Calculated properties

SnCd₃Se₄ (space group I4/mmm, no. 139), under biaxial strain of -3% in the (001) plane | HSE06 | electronic DOS in a window of about ±0.2 eV centered on the Fermi energy 0.114 states/eV per atom
Sc₂TlInSe₄ (space group P2/m, no. 10) | PET-MAD-S 1.6 (machine-learned potential) | K0 44 GPa
Pu₃Ga (space group P4mm, no. 99) | rMS-RPBEl | magnetization M 0.0 Bohr magnetons per atom
HfZrRuNi (space group P4mm, no. 99) | SevenNet-l3i5 (machine-learned potential) (remark: without LO-TO splitting) | top zone-centre optical mode 213 cm-1
Cr₂TiW₂N₅ (space group P3m1, no. 156), +2% biaxial strain in (0001), no Poisson relaxation | PBEsol | average nearest-neighbor distance 2.113 Å | minimum first-shell coordination distance d_min of Ti 2.143 Å | distance from titanium to the furthest atom in its first coordination sphere 2.198 Å
HgO (space group R3m, no. 160) | r2SCAN | density 10.23 g/cm^3 | average nearest-neighbor distance 2.231 Å | length of lattice vector a 3.807 Å | ⟨d⟩ from the Hg site to its 4 NNs 2.278 Å [measured: HgO (montroydite, Pnma): density = 11.23 g/cm³ (specific gravity)]
C₂₄H₁₀F₂₄N₁₀Rh₂ (space group P1̄, no. 2), P = 0.5 GPa | rVV10 (remark: without LO-TO splitting) | top zone-centre optical mode 3234 cm-1
Co2CuIn2 (space group I4/mmm) | vdW-DF2 | electronic DOS in a window of about ±0.2 eV centered on the Fermi energy 0.923 states/eV per atom | degree of spin polarisation around EF -61.69 % | maximum local spin moment 1.385 Bohr magnetons